BiNbReO6 [P-1]
functional: hybrid DFT (HSE06)
net magnetic moment μ: 0.00 Bohr magnetons per atom

manganese telluride (MnTe2) [P-3m1, trigonal]
functional: DFT (r2SCAN)
net magnetic moment μ: 1.04 Bohr magnetons per atom

gadolinium uranium oxide (Gd2UO6) [P-3m1, trigonal]
functional: DFT (r2SCAN)
net magnetic moment μ: 0.00 Bohr magnetons per atom

Sb2O [R-3m, rhombohedral]
functional: r²SCAN+rVV10
net magnetic moment μ: 0.00 Bohr magnetons per atom